Simulation summary

Calculations on titanium bromide (TiBr2) in P-3m1 with r2SCANh yield a calculated band gap of 2.14 eV.